GaAs, point defect Pt_Ga, defect charge of +1 by r²SCAN (remark: rough, as its electronic state depends on the k-points; rough, as its distortion may be an artifact of one k-point) -> Pt off-site displacement Δr 0.15 Å